When the gas-phase reaction Ca(Me-amd)2 + H2O → Ca(OH)(Me-amd) + HMe-amd (Me-amd: N,N'-dimethylacetamidinato) is calculated with ωB97M-V//PBE0-D3(BJ) (remark: not checked against measurements), the reaction Gibbs energy, Δ_rG, at T = 298 K and p = 1 bar is 20 kJ/mol, the reaction Gibbs energy, Δ_rG, at T = 500 K and p = 1 bar is 9 kJ/mol and the reaction Gibbs energy, Δ_rG, at T = 700 K and p = 1 bar is -2 kJ/mol.